First-principles data

Crystal & Space group & Case & Functional & Starting DFT (r2SCAN) gap for G0W0 [eV] \\
\hline
LaMnSbO₆ & P312 & start: r²SCAN & DFT (r²SCAN) & 3.00 \\
Cd3O2S & Cc & - & derived from DFT (r²SCAN) & 0.42 \\